Simulation summary

DFT-PBE gives InAlO3 (R32, #155) (remark: doubtful) a harmonic mean of the directional hole effective masses of 1.820 mₑ.
mBJ predicts that Ca2HfZrO6 (P4/mmm, #123) (on the lattice of Sr2HfZrO6) (remark: doubtful) has a harmonic mean of the directional hole effective masses of 1.593 mₑ.
DFT-PBE predicts that a 2D slab of SnGeBi4Te8 has a harmonic mean of the directional hole effective masses of 0.688 mₑ.
DFT-PBE gives Sc3GaO6 (R3) (at 12 GPa) (remark: doubtful) a harmonic mean of the directional hole effective masses of 1.374 mₑ.
DFT (LDA) gives KNaMg2As2 (P4mm) (remark: doubtful) a harmonic mean of the directional hole effective masses of 0.273 mₑ.
DFT (LDA) predicts that laurionite (HPbOCl) (+2.25% shear strain between [001] and [010]) (remark: doubtful) has a harmonic mean of the directional hole effective masses of 1.348 mₑ.
DFT (LDA) predicts that NaAgCl2 (P-3m1) (-1.5% biaxial strain in the (0001) plane) (remark: doubtful) has a harmonic mean of the directional hole effective masses of 1.227 mₑ.
PBE+D3 predicts that beta-Si3N4 (P63/m, #176) has a harmonic mean of the directional hole effective masses of 1.003 mₑ.
DFT-PBE gives ordered In0.25Al0.75As (P-43m, #215) (+0.75% uniaxial strain along [001]) a harmonic mean of the directional hole effective masses of 0.188 mₑ, an energy difference ΔE with respect to the unstrained lattice of 0.269 meV/atom and an axial stress under uniaxial loading (tensile positive) of 0.484 GPa.
DFT-PBEsol predicts that GeZrTi2O8 (I-4m2, #119) (on the lattice of HfZrTi2O8) has a harmonic mean of the directional hole effective masses of 2.102 mₑ.
DFT-r2SCAN predicts that HfGeO4 (P-4m2, #115) (at 8 GPa) (remark: doubtful) has a harmonic mean of the directional hole effective masses of 1.574 mₑ.
DFT-PBE gives Li2ZnSnSe4 (I-4) a harmonic mean of the directional hole effective masses of 0.431 mₑ.
DFT-PBEsol gives ZnSiO3 (Pnma, #62) a harmonic mean of the directional hole effective masses of 1.971 mₑ, an isotropic shear modulus μ (Hill approximation) of 147.0 GPa, a Hill Young's modulus EH of 372.0 GPa, an energy difference ΔE with respect to the Cm phase of -99.33 meV/atom and a Poisson's ratio (Hill) of 0.265.
DFT-r2SCAN gives ordered MoS1.5Se0.5 (P3m1, #156) a harmonic mean of the directional hole effective masses of 0.735 mₑ.
DFT-PBEsol predicts that Zn2TiSnO6 (R3, #146) (+0.5% uniaxial strain along [0001]) (remark: doubtful) has a harmonic mean of the directional hole effective masses of 2.639 mₑ.
DFT (LDA) predicts that B1 LiCl has a harmonic mean of the directional hole effective masses of 1.185 mₑ.
DFT-PBEsol gives Y2InGaO6 (P-6m2, #187) a harmonic mean of the directional hole effective masses of 1.150 mₑ.
DFT-PBE gives BaPb2Zr3O9 (Amm2, #38) a harmonic mean of the directional hole effective masses of 1.784 mₑ.
DFT-PBEsol gives ZnAl2GeN4 (Pm, #6) a harmonic mean of the directional hole effective masses of 0.696 mₑ.
MS2 predicts that CdZnGa4O8 (F-43m, #216) (remark: doubtful) has a harmonic mean of the directional hole effective masses of 1.914 mₑ.
DFT-PBEsol predicts that cubic LaAlO3 (+2.4% biaxial strain in the (001) plane, other dimensions held) (remark: doubtful) has a harmonic mean of the directional hole effective masses of 0.901 mₑ.
DFT-PBEsol predicts that CrO (P42/mmc, #131) (+1.6% biaxial strain in the (001) plane, other dimensions held) (remark: doubtful) has a harmonic mean of the directional hole effective masses of 6.129 mₑ.
DFT-r2SCAN predicts that HfSiO4 (P2, #3) (-2.25% uniaxial strain along [010], other dimensions held) (remark: doubtful) has a harmonic mean of the directional hole effective masses of 2.601 mₑ and an energy difference ΔE with respect to the unstrained lattice of 4.209 meV/atom.
DFT-PBE predicts that ZnSnO3 (R3c, #161) (-2.4% biaxial strain in the (0001) plane) has a harmonic mean of the directional hole effective masses of 1.773 mₑ, an energy difference ΔE with respect to the unstrained lattice of 14.51 meV/atom and a mean in-plane stress σ∥ (positive = tensile) of -8.146 GPa.